Computed values

Task: estimate the r²SCAN+D3(BJ) result for SnSSe (#160) (constrained to the WSSe lattice).
Answer: density of states within about 0.2 eV of the Fermi level 0.507 states/eV per atom and mean Fermi velocity 5.856 10⁵ m/s

Task: estimate the DFT-PBEsol result for InGaNAs (R3m) (+2% biaxial strain in the (11-20) plane).
Answer: density of states within about 0.2 eV of the Fermi level 0.345 states/eV per atom and mean in-plane stress, positive in tension 2.056 GPa

Q: What does LDA (VWN) give for NbMo3C2N2 (#6) (-1.6% equibiaxial strain in (010))?
A: The density of states within about 0.2 eV of the Fermi level is 0.279 states/eV per atom.

Q: What does DFT (LDA) give for Ga4AlP2Bi3 (#160)?
A: The density of states within about 0.2 eV of the Fermi level is 0.139 states/eV per atom.

Q: What does PBE+D3(BJ) give for Al2B2As3P (#187)?
A: The density of states within about 0.2 eV of the Fermi level is 0.395 states/eV per atom.

Task: estimate the AM05 result for Li6CSe (P-6m2) (at 12 GPa).
Answer: density of states within about 0.2 eV of the Fermi level 0.106 states/eV per atom

Task: estimate the rev-vdW-DF2 result for Mn2AsP2 (#194) (+2.25% biaxial strain in (11-20), no Poisson relaxation).
Answer: density of states within about 0.2 eV of the Fermi level 0.756 states/eV per atom, energy relative to the unstrained cell 11.52 meV/atom and mean in-plane stress, positive in tension 6.037 GPa

Task: estimate the DFT-r2SCAN result for PtSn4 (#68) (+1.5% equibiaxial strain in (001)) (remark: doubtful).
Answer: density of states within about 0.2 eV of the Fermi level 0.330 states/eV per atom and energy relative to the unstrained cell 4.073 meV/atom

Q: What does DFT-PBE give for Mo (Im-3m)?
A: The density of states within about 0.2 eV of the Fermi level is 0.638 states/eV per atom and the mean Fermi velocity is 7.686 10⁵ m/s.

Q: What does DFT-PBE give for TaVSe5 (#107)?
A: The density of states within about 0.2 eV of the Fermi level is 0.669 states/eV per atom.

Task: estimate the SCAN result for Ti2TaPd3Si3 (#38).
Answer: density of states within about 0.2 eV of the Fermi level 0.447 states/eV per atom

Task: estimate the WC result for TaTiSi2 (#65) (remark: doubtful).
Answer: density of states within about 0.2 eV of the Fermi level 0.526 states/eV per atom